r2SCAN meta-GGA predicts that ordered Mg0.5Zn0.5Pb3S4 [P-1, #2] (remark: doubtful: it includes the strain energy of another functional's geometry) has a mixing enthalpy with respect to C2/m MgPb3S4 and C2/m ZnPb3S4 of 1.209 meV per atom.